DFT results

r2SCAN+rVV10 gives SrSnBi4 (space group C2/m, monoclinic) a bulk resistivity times mean free path along the axis where the product is largest of 43.0 ×10⁻¹⁶ Ω m².